DFT results

MoSi2-type Cr2Al, ε_biax = +1.6% in the (110) plane by r²SCAN => ε_⊥ (normal to the (110) plane) -0.967 %
Li3NbO4 in I4/mmm, -0.75% biaxial strain in the (110) plane by r²SCAN => ε_⊥ (normal to the (110) plane) 0.358 %